Simulation summary

Formula & Space group & System & Method & Remark & Result & expt. \\
\hline
hydroxylated α-cristobalite SiO$_2$(101) with 4.9 single silanols per nm² & - & reaction O-MoCl4* + H2S → O-MoCl3(SH)* + HCl (co-reactant's ligand exchange; following O-H* + MoCl5 → O-MoCl4* + HCl; the grafted Mo is bonded to one O of the surface), 1.63 nm² surface cell & HSE06-D3(BJ)//r²SCAN+rVV10 with a ωB97M-V cluster correction & not checked against measurements & precursor-state adsorption energy before reaction (negative = bound) -0.66 eV; energy of the separated products relative to the separated reactants 0.06 eV; reaction energy from separated reactants to adsorbed products, before desorption -0.40 eV; energy cost of desorbing the gaseous product from the surface 0.46 eV & - \\
Σ17 (530)[001] symmetric tilt grain boundary in C11b WSi2 & - & - & GGA-PBEsol & not checked against measurements & W$_{sep}$ (work of separation) 3.72 J/m² & - \\
sixth intermediate in the aqueous cleavage of the Si-N bond of Si(NH2)3-NHSi(OH)3 (a cluster model of silicon nitride) by HF with H3O⁺ & - & 3 further explicit waters, etchant at 1 mol/L, its parts already together, associative path; at this point: adduct & B3LYP-D4/C-PCM & - & Si–N_LG distance (LG: leaving group) 1.939 angstrom & - \\
the gas-phase reaction SiF3(OEt) → SiF2(OEt) + F & - & - & ωB97M-V//PBE0-D3(BJ) & - & BDE_298 684.6 kJ mol⁻¹; Δ$_r$G (298 K, 1 bar) 639 kJ mol⁻¹; Δ$_r$G (500 K, 1 bar) 607 kJ mol⁻¹; Δ$_r$G (700 K, 1 bar) 576 kJ mol⁻¹ & - \\
amorphous In-Ga-Zn oxide (In:Ga:Zn = 2:1:2) & - & In atom (with a share of the trapped electrons; neighbours O at 2.16, 2.17, 2.20 and 2.25 Å; H at 2.32 Å; nearest metal In at 2.88 Å; 2.04 Å from the defect) at an O vacancy holding one H (charge -1; as H on metal; the missing O was bonded to 2 In, 1 Ga and 1 Zn; nearest metals Zn at 1.9 Å, In at 2.0 Å, In at 2.5 Å, Ga at 2.6 Å and Zn at 3.2 Å) & HSE06 ΔSCF on r²SCAN geometries & not checked against measurements; a learned potential made the glass; metals trap two of the electrons, and in HSE06 such forms are almost never as stable as charge +1; without the cell's charged background, about 0.2 eV higher per unit of positive charge & In 3d core-level shift (CLS) from the mean In binding energy in the pristine film -0.06 eV & - \\
polar orthorhombic (Pca21) ZrO2 with Ca on 3.12% of the cation sites and Ta on 6.25% of the cation sites & - & stress-free, one quasi-random Zr29Ta2CaO64 cell & r²SCAN+rVV10 & - & effective coordination number of O 3.4; average bond distance of O to its bonded neighbors 2.138 angstrom & - \\
amorphous InGaZnO4 (cooled at 270 K/ps) & - & Ga atom (bonded to 4 O; 3.08 Å from the defect) at interstitial H (charge +1; as a hydroxyl; nearest metals Zn at 2.3 Å, In at 2.5 Å, Zn at 2.8 Å, In at 2.9 Å and Zn at 3.1 Å) & HSE06 on r²SCAN geometries & such values missed their lab check; a learned potential made the glass & ⁷¹Ga quadrupole coupling constant (C_Q) 14.4 MHz & - \\
gas-phase reaction SiI2 → SiI + I & - & - & PBE0-D3(BJ) & - & r(Si-I), leaving ligand, reactant geometry 2.475 angstrom; total Wiberg-Mayer bond order to the dissociating ligand 1.20; relaxed force constant of the cleaved bond, before cleavage 156 N/m; net Bader charge on the leaving group in the reactant -0.52 e; vertical electronic dissociation energy (unrelaxed fragments) 313 kJ mol⁻¹ & - \\
adlayer of TiCp on N/Ti-terminated TiN(100) & - & surface cell area 1.34 nm² & r²SCAN+rVV10//rev-vdW-DF2 & not checked against measurements & E$_{form}$ per adsorbate (mean, 0.7 nm⁻², reference states Ti(s), CH$_4$(g), H$_2$(g)) 5.60 eV; E$_{form}$ per adsorbate (mean, 5.2 nm⁻², reference states Ti(s), CH$_4$(g), H$_2$(g)) 5.59 eV & - \\
a free-standing (010) film of 2 cation layers cut from polar orthorhombic (Pca21) ZrO2 & - & polar axis c, with 2 H2O taken up on each face per 27 Å² cell & r²SCAN+rVV10 & not checked against measurements & average nearest-neighbour bond length in cation plane 1 counted inwards from the surface (mean of upper and lower faces) 2.140 angstrom & - \\
α-GaN & - & point defect $\mathrm{Li_{Ga}}$, total spin moment of 2 μB in the 0 charge state and 1 μB in the -1 charge state & HSE & - & charge-state transition level (0/-1) referenced to the VBM 0.60 eV; charge-state transition level (0/-1) under the CBM 2.62 eV & GaN (P63mc): defect level above the valence band 0.75 eV (for Li, acceptor); GaN (wurtzite, P63mc): defect level above the valence band 0.75 eV (for Li, acceptor, Ga site) \\
gas-phase reaction BBr3 + H2S → BBr2(SH) + HBr & - & - & ωB97M(2)//PBE0-D3(BJ) & not checked against measurements & reaction enthalpy at 298 K -5.9 kJ mol⁻¹ & - \\
anatase TiO$_2$ & - & point defect $\mathrm{Fe_{Ti}}$, charge -1, spin 5/2, about D2d symmetry, nucleus: Fe with 6 O at 1.98 to 2.04 Å, part of the defect and with the most spin & PBEsol on HSE06 geometries & - & ∫(ρ↑ − ρ↓) dV over the atom's Voronoi cell 3.971 electrons & - \\
the gas-phase reaction AlCl2(OiPr) → AlHCl2 + Me2CO & - & - & r²SCAN-D4//PBE0-D3(BJ) & not checked against measurements; the saddle lies below the separated products & one-step activation enthalpy at 298 K 103.4 kJ mol⁻¹ & - \\
amorphous oxide with a metal composition of In:Ga:Zn = 2:2:1 & - & 98 O atoms, melt-quench model no. 5, without defects & LAK on r²SCAN geometries & such values missed their lab check; a learned potential made the glass & all-site mean magnitude of C_Q (e²qQ/h) for ¹⁷O 3.47 MHz; magnitude of the ¹⁷O quadrupole coupling constant C_Q averaged over the 54 atoms with 3 metal nearest neighbors 4.33 MHz; magnitude of the ¹⁷O quadrupole coupling constant C_Q averaged over the 44 atoms with 4 metal nearest neighbors 2.42 MHz & - \\
HfCp(NMe2)3 adsorbed on W(110), with half a layer of O in threefold hollows (2×1) & - & undissociated, 0.88 molecules/nm² & rev-vdW-DF2 & at best metastable, as a reacted form is lower in r2SCAN+rVV10 & minimum Hf-O distance between adsorbate Hf and surface O 2.21 angstrom & - \\
diamond cubic Si & - & $\mathrm{B_{Si}}$-$\mathrm{Pt_{Si}}$ complex, charge 0, spin 1/2, about C3v symmetry, nucleus: Si with 1 B at 2.07 Å and 3 Si at 2.38 to 2.40 Å, 2.07 Å from the atom with the most spin, mean of 3 alike & HSE & - & ∫(ρ↑ − ρ↓) dV over the atom's Voronoi cell 0.013 electrons; s-orbital spin population in the atom's PAW sphere -0.002 electrons; N$_p$↑ − N$_p$↓ in the atom's PAW sphere -0.004 electrons; d-projected spin magnetization within the atom's PAW sphere 0.006 electrons & - \\
amorphous oxide with a metal composition of In:Ga:Zn = 2:1:1 & - & Ga atom (bonded to 4 O; 3.04 Å from the defect) at an O vacancy (charge +2; the missing O was bonded to 1 In, 2 Ga and 1 Zn; nearest metals Ga at 2.1 Å, Ga at 2.2 Å, In at 2.7 Å, Ga at 3.0 Å and Zn at 3.1 Å) & LAK on r²SCAN geometries & such values missed their lab check; a learned potential made the glass; includes a lasting rearrangement of the glass & ⁷¹Ga quadrupole coupling constant (C_Q) 22.2 MHz & - \\
Li + Sc system (two neutral atoms in free space) & - & zero of energy at infinitely separated atoms, lowest electronic state obtained & scalar-relativistic Hartree-Fock & not checked against measurements & V(r = 2.2 Å) 0.981 eV; V(r = 2.4 Å) 0.644 eV & - \\
W(110) (bare) against a-Si$_3$N$_4$ terminated by NH$_2$ at 4.3 per nm² and NH at 4.3 per nm² & - & initial uptake of tetrakis(dimethylamido)hafnium after the inhibitor isopropanol (100 Pa; a layer with a one-molecule gap in each cell wherever it stays), precursor supplied at 10 Pa & transition-state theory on r²SCAN+rVV10 (no better than guessing on published processes) & this method missed its lab check on sticking probabilities; first steps on ideal surfaces, not a film's selectivity; one patch of a glass that a learned potential made; the slab has a lower form; this approach missed its lab check on selectivity; uptake on Si3N4 is rough; uptake on W(110) is rough & log10 of the ratio of the uptake rate on W(110) to that on Si$_3$N$_4$ at 150 °C -11.2; log10 of the ratio of the uptake rate on W(110) to that on Si$_3$N$_4$ at 250 °C -9.4; log10 of the ratio of the uptake rate on W(110) to that on Si$_3$N$_4$ at 350 °C -8.0 & - \\
clean Mo(110) & - & C atom (bonded to 3 H and C; one of 3 alike) of intact adsorbed NEt3, coverage 0.89 × 10¹⁴ cm⁻² & r²SCAN on r²SCAN+rVV10 geometries & - & ground-state partial charge on C from Bader analysis -0.01 e; peak-to-peak variation of the initial-state carbon 1s shift among like atoms 0.16 eV & - \\
gaseous CrMe & - & name: methylchromium & r²SCAN-D4//ωB97X-D3(BJ) & not checked against measurements & VIE 7.58 eV; adiabatic ionization potential 7.53 eV; vertical first electron affinity 0.35 eV; EA_adiab 0.37 eV; negative-ion vertical detachment energy 0.37 eV & - \\
amorphous Si$_2$N$_2$O (1.7 NH$_2$/nm², 3.4 OH/nm², 3.4 NH/nm²) & - & reaction N-H* + PH2(tBu) → N-PH2* + isobutane (PH2(tBu) = (tert-butyl)phosphine), 1.18 nm² supercell & rev-vdW-DF2//r²SCAN+rVV10 & r2SCAN+rVV10 missed its lab check on barriers; its edge-sharing tetrahedra may be unusually reactive; one patch of a glass that a learned potential made; the slab has a lower form & ΔE‡ (from the adsorbed state) 3.00 eV; ΔE$_{TS}$ (vs. separated reactants) 2.52 eV & - \\
m-HfO$_2$ & - & point defect $\mathrm{In_{Hf}}$, charge 0, spin 1/2, about C1 symmetry, nucleus: O with 2 Hf at 2.07 to 2.11 Å, 1 O at 2.33 Å and 1 In at 2.49 Å, with the most spin & r²SCAN on HSE06 geometries & a lower, rearranged state exists; in a test radical the isotropic part was over 25% off the all-electron value & isotropic hyperfine interaction with the oxygen-17 nucleus -78.3 MHz; oxygen-17 anisotropic hyperfine constant b, defined by A∥ = a + 2b -88.6 MHz & - \\
polar orthorhombic (Pca21) Hf0.5Zr0.5O2 with uncompensated vacancies on 3.12% of the O sites & - & (111) film at +2% biaxial strain, one quasi-random Hf16Zr16O62 cell & LDA & not checked against measurements & average low-frequency dielectric constant at constant strain 24.9; low-frequency dielectric constant along the growth direction at constant strain 23.4; average high-frequency dielectric constant ε$_∞$ 5.83; static dielectric constant along the long a axis at fixed strain 21.9; strain-clamped static dielectric constant ε$_{bb}$ 27.3; ε$_c$ at fixed strain (static, polar axis) 25.4 & - \\
amorphous Al2O3 with 7.2 OH per nm² & - & full inhibitor layer of pyrrole (bound by pyrrole + OH* → C4H4N* + H2O), 1.11 nm² cell, 2.7 molecules per nm² & r²SCAN+rVV10 & this method missed its lab check on layers' densities and losses; one patch of a glass that a learned potential made; sensitive to the site; the slab has a lower form; this layer may not form & mean reaction energy per molecule 0.18 eV; reaction energy of putting back the most weakly held molecule 0.21 eV & - \\
isolated slab of 6 cation layers cleaved from bulk rutile SnO$_2$ (P42/mnm) along the (100) plane & - & 2×1 cell of area 30 Å², 2 O on each side replaced one-for-one with NH & one-shot HSE06 on r²SCAN+rVV10 orbitals and geometries & not checked against measurements; sensitive to the arrangement of H; the k-mesh can miss a band edge & IP (surface with the higher vacuum level) 7.52 eV; surface ionization potential on the side where the vacuum level lies lower 6.47 eV & - \\
Si$_3$N$_4$ & P6$_3$/m, hexagonal & isostructural with β-Si$_3$N$_4$, uniaxial deformation normal to the (11-20) plane, Poisson contraction not allowed & HSE06 on r²SCAN geometries & not checked against measurements & ideal uniaxial strength at zero transverse strain (estimated at the strain where the r2SCAN stress peaks) 59.8 GPa & - \\
LiNbO$_3$ & R3c, rhombohedral & LiNbO$_3$ structure, sheared on the (0001) plane in the [2-1-10] direction, all other stresses zero & r²SCAN & - & elastic strain energy per atom at a shear strain of 1.4% 0.4 meV per atom; elastic strain energy per atom at a shear strain of 3.5% 2.4 meV per atom; elastic strain energy per atom at a shear strain of 7% 9.7 meV per atom; elastic strain energy per atom at a shear strain of 10.5% 21.7 meV per atom; elastic strain energy per atom at a shear strain of 12.2% 29.1 meV per atom; elastic strain energy per atom at a shear strain of 14% 36.9 meV per atom & - \\
K + Cr system (two neutral atoms in free space) & - & zero of energy at infinitely separated atoms, lowest electronic state obtained & scalar-relativistic CCSD(T) & not checked against measurements & V(r = 1.1 Å) 51.49 eV; V(r = 1.2 Å) 34.98 eV; V(r = 1.3 Å) 24.61 eV; V(r = 1.4 Å) 16.62 eV; V(r = 1.5 Å) 11.36 eV; V(r = 1.6 Å) 7.821 eV & - \\
Zn-Zr codoped zincblende AlN with 16.7% and 16.7% of the cations replaced, respectively & - & fully relaxed Al$_{32}$Zn$_8$Zr$_8$N$_{48}$ supercell, one special quasi-random structure & r²SCAN & not checked against measurements & energy referenced to the wurtzite polymorph 36.8 meV per formula unit & - \\
otherwise H-covered Si(001)-2×1 & - & reaction Si2H6(g) → SiH3* + SiH3* (dissociative adsorption; SiH3 goes to the P atom and SiH3 to the Si atom) at the two atoms of one dimer (bare Si and bare P), 2.36 nm² cell & transition-state theory on HSE06-D3(BJ)//r²SCAN+rVV10 with a ωB97M-V cluster correction & r2SCAN+rVV10 missed its lab check on barriers & log10 of the rate coefficient in s⁻¹ for crossing the barrier out of the adsorbed state at 800 °C 9.5; log10 of the rate coefficient in s⁻¹ for crossing the barrier out of the adsorbed state at 1000 °C 10.0 & - \\